According to ωB97M-V//ωB97X-D3(BJ), gaseous Nb(OMe) (name: methoxoniobium) (remark: the triplet is spin-contaminated, so the true gap may differ much) has an electronic energy of the triplet relative to the quintet of 0.18 eV. At the r²SCAN+rVV10 level, a surface N atom (bonded to 3 Si; 1.1 Å below the surface's top heavy atom; one of 3 alike) of β-Si3N4(0001) with 6.0 F and 6.0 NH per nm² shows a bond length N-Si of 1.71 Å. According to HSE06 on r²SCAN geometries, the recoil ejection of Cl from the surface of α-cristobalite SiO2(101) with 4.9 single silanols per nm², then modified (added HCl: 1.2 per nm²) (kick along the outward normal to the Cl atom, which has no covalent bonds to the surface and is outermost, 1.63 nm² cell at 0 K) (remark: not checked against measurements; it's an ion on the surface but leaves neutral, so this includes moving an electron) has a frozen-atom removal energy (to take neutral Cl far away with every atom frozen) of 5.66 eV. According to ωB97M-V//PBE0-D3(BJ), the gas-phase reaction InCl(NH2)2 → In(NH2)2 + Cl (remark: not checked against measurements) has a bond dissociation enthalpy at 298 K of 399.3 kJ/mol, a Gibbs energy of reaction at 298 K and 1 bar of 360 kJ/mol, a Gibbs energy of reaction at 500 K and 1 bar of 333 kJ/mol and a Gibbs energy of reaction at 700 K and 1 bar of 306 kJ/mol. According to transition-state theory on rev-vdW-DF2//r²SCAN+rVV10, the reaction [C6H5O]* + MoCl5 → Cl* + [C6H5O]MoCl4 at a full inhibitor layer of phenol (bound by phenol + OH* → C6H5O* + H2O; 3.6 per nm²), less one molecule per cell, on amorphous Al$_2$O$_3$ with 7.2 OH per 100 Å² of surface (A = 1.11 nm², P = 10 Pa) (remark: not checked against measurements; from a constrained structure, not a true saddle; one patch of a glass that a learned potential made; the products lie above the transition state; the separated products may be too high; the slab has a lower form; with estimated vibrations) has a log10 of the net rate per site in s⁻¹, ignoring competing reactions (250 °C) of 1.3, a log10 of the net rate per site in s⁻¹, ignoring competing reactions (400 °C) of 0.8 and a log10 of the net rate per site in s⁻¹, ignoring competing reactions (550 °C) of 0.6. According to optB88-vdW//rev-vdW-DF2, CH$_2$CHCHCH$_2$O(ads) → CH$_2$CHCHCH$_2$(ads) + O(ads) on the Ru(10$\bar{1}$1) surface (remark: not checked against measurements) has a reaction energy (each species adsorbed separately) of -0.76 eV. According to r²SCAN, Ta in Im$\bar{3}$m (under equibiaxial tensile strain in the (111) plane, relaxed along the normal) (remark: past the first instability in r2SCAN) has a volume change (at 8% biaxial strain) of 7.9 %, a volume change (at 10% biaxial strain) of 10.7 %, a volume change (at 12% biaxial strain) of 13.9 %, a volume change (at 14% biaxial strain) of 17.3 %, a volume change (at 16% biaxial strain) of 20.8 % and a volume change (at 18% biaxial strain) of 24.4 %. According to transition-state theory on r²SCAN+rVV10, the reaction Ru(EtCp)2 → Ru(EtCp)* + EtCp* (Ru(EtCp)2 = bis(ethylcyclopentadienyl)ruthenium) at a full inhibitor layer of benzotriazole (bound by benzotriazole → C6H4N3* + ½ H2; 4.7 per nm²) on Cu (111), bare (A = 1.48 nm², P = 10 Pa) (remark: not checked against measurements; a surface atom is drawn up, over an unknown barrier; from a constrained structure, not a true saddle; the final products' energy is unknown; with estimated vibrations) has a log10 of the net rate per site in s⁻¹, ignoring competing reactions (150 °C) of -47.2, a log10 of the net rate per site in s⁻¹, ignoring competing reactions (250 °C) of -38.3 and a log10 of the net rate per site in s⁻¹, ignoring competing reactions (350 °C) of -32.2. At the B2GP-PLYP-D3(BJ)//ωB97X-D3(BJ) level, gaseous GaMe2(CH2Ph) (name: (benzyl)dimethylgallium) shows a vertical ionization energy of 8.04 eV. At the r²SCAN level, an ordered substitutional alloy with S occupying 1/8 of the P sites in InP in F$\bar{4}$3m (charge-neutral In$_8$P$_7$S cell with F$\bar{4}$3m symmetry, sheared on the (111) plane in the [11$\bar{2}$] direction, remaining stresses relaxed to zero) shows a strain energy (at 42% shear strain) of 144.7 meV/atom, a strain energy (at 43.9% shear strain) of 154.3 meV/atom, a strain energy (at 45.5% shear strain) of 162.3 meV/atom, a strain energy (at 47.2% shear strain) of 170.8 meV/atom and a strain energy (at 49% shear strain) of 178.7 meV/atom. According to r²SCAN, an iron-on-aluminum substitution in L12 Al$_3$Sc (remark: not checked against measurements) has a relaxation volume of -2.7 Å³, a local moment on the solute of 2.5 μB, a change in the total moment from the defect of 2.3 μB, a slope of the formation energy with tensile biaxial strain in the (001) plane (minimum over orientations) of 19 meV/%, a slope of the formation energy with tensile biaxial strain in the (001) plane (maximum over orientations) of 38 meV/% and a slope of the formation energy with tensile strain under uniaxial stress along [100] (minimum over orientations) of 0 meV/%. According to optB88-vdW//rev-vdW-DF2, the Mo(111) surface reaction MoO((CH$_3$)$_3$CN) → MoO + (CH$_3$)$_3$CN (all species adsorbed) (remark: this method puts whole depositions too far uphill) has a reaction energy (each species adsorbed separately) of 0.75 eV. At the PBE0-D3(BJ)//ωB97X-D3(BJ) level, the gas-phase ion-pair formation e⁻ + SiMe2(SH) → SiMe2⁺ + SH⁻ + e⁻ (remark: not checked against measurements) shows a thermochemical threshold energy at 0 K of 8.43 eV. According to LAK on r²SCAN geometries, an O atom (neighbours Ga at 1.81 Å (which has 4 O), Zn at 1.99 Å (4 O), In at 2.04 Å (3 O); 2.85 Å from the defect) at an O vacancy holding one H (charge 0; as H on metal; the missing O was bonded to 2 In and 1 Ga; nearest metals Ga at 1.7 Å, In at 1.9 Å, Ga at 3.3 Å, In at 3.4 Å and Zn at 3.7 Å) in InGaZnO$_4$ (amorphous, low density, 4.75 g/cm³) (remark: a learned potential made the glass; this form is never the stable one in HSE06) has a net s spin on the atom (in its PAW sphere) of 0.007 electrons and a net p spin on the atom (in its PAW sphere) of 0.079 electrons. At the PBEsol (partly with r²SCAN force constants) + T-matrix and Boltzmann transport level, the sodium interstitial in zinc-blende GeSi in F$\bar{4}$3m (ordered structure, +1 charge state, electron-phonon scattering neglected) (remark: the same calculation in r2SCAN missed its lab check on dopants that give free carriers; the real, disordered material conducts heat much less well) shows a lattice thermal conductivity at 300 K (1e17 defects/cm³) of 109 W/(m K), a lattice thermal conductivity at 300 K (1e18 defects/cm³) of 108 W/(m K), a lattice thermal conductivity at 300 K (1e19 defects/cm³) of 102 W/(m K), a lattice thermal conductivity at 300 K (1e20 defects/cm³) of 74.3 W/(m K) and a lattice thermal conductivity at 300 K (1e21 defects/cm³) of 35.7 W/(m K). According to rev-vdW-DF2, Al(acac)(CH$_3$)(ads) on Rh(111) (acac: acetylacetonate) has a net Bader charge on the adsorbate of 0.22 e, a work function change on adsorption (one adsorbate per 1.01 nm²) of -0.89 eV and a highest harmonic wavenumber of the adsorbate of 3035 cm-1. According to r²SCAN on HSE06 geometries, a chromium-on-gallium substitution in hexagonal GaN (charge 0, spin 3/2, about C1 symmetry, nucleus: Cr with 4 N at 1.95 to 1.99 Å, part of the defect and with the most spin) has a net spin on the atom (in its Voronoi cell) of 2.750 electrons. At the RPBE//r²SCAN+rVV10 level, the reaction PH3(g) + H* → PH2* + H2(g) (exchange with a surface group; the two bonds swap partners) at a surface Si atom at a step's edge on hydrogen-terminated Si(001)-2×1 surface with SB steps in the non-rebonded configuration (4.73 nm² simulation cell) (remark: not checked against measurements) shows an activation barrier (from the adsorbed state) of 2.37 eV, a transition-state energy (relative to the separated reactants) of 2.49 eV, a reverse barrier (from the adsorbed products) of 2.11 eV and an overall barrier (largest rise from any state to a later one, desorption included) of 2.49 eV. At the DD-PBE0 level, oxygen vacancy in amorphous indium–gallium–zinc oxide (In:Ga:Zn atomic ratio 2:1:2) (structure 1, 161 atoms per cell, E$_F$ = E$_C$, μ = ½E(O$_2$)) (remark: a learned potential made the glass; not checked against measurements; corrected for the glass's own relaxation) shows a lowest formation energy plus long-range migration barrier (charge +2) of 3.65 eV. At the rev-vdW-DF2 level, Zr(N(CH3)2)3 adsorbed on Si-terminated ZrSi2(021) (axes c < a < b) shows a net Bader charge on the adsorbate of -0.22 e, a work function change on adsorption (one adsorbate per 1.53 nm²) of -1.12 eV and a highest harmonic wavenumber of the adsorbate of 3013 cm-1. According to RPBE//rev-vdW-DF2, the reaction Pt(cyclo[CH2CH2CHCHCH2CHCHCH])(CH3)2* → Pt(CH3)2* + cyclo[CH2CH2CHCHCH2CHCHCH]* on Si-terminated PtSi(011) (axes b < a < c) (remark: this method puts whole depositions too far uphill; a pose with a barely broken bond is lower; the surface itself rearranges) has a reaction energy (each species adsorbed separately) of -0.89 eV. At the RPBE ΔSCF on r²SCAN+rVV10 geometries level, a C atom (bonded to O and Ni, and to Ni of the surface; one of 2 alike) of intact adsorbed Ni(CO)4 on bare NiAl (110) substrate (coverage = 1.08/nm2) (remark: its lab check passed, but had no case like this; partly dissociated, with a bond stretched by over 18%; at best metastable, as a reacted form is lower) shows a core-level C 1s binding energy (from the Fermi level, calibrated to one measured line) of 285.95 eV. According to HISS + transition-state theory with a kT/h prefactor, a Ga dangling bond back-bonded to three N atoms near the interface of Si$_3$N$_4$ on the polar faces of GaN (0.6 Å into the GaN from interface 1, the Ga face, (0001), of GaN against Si3N4, total charge 0, reaction: Ga-H + HF → Ga-F + H2) (remark: one path at one site in one model; not checked against measurements) has a log10 of the zero-point-corrected reverse rate per second (at 125 °C) of 0.9 and a log10 of the zero-point-corrected reverse rate per second (at 400 °C) of 6.0. At the PBE0-D3(BJ)//ωB97X-D3(BJ) level, the gas-phase ion-pair formation e⁻ + AlCl2(OEt) → AlCl2⁻ + OEt⁺ (rearranged) + e⁻ (remark: not checked against measurements) shows a thermochemical threshold energy at 0 K of 8.70 eV.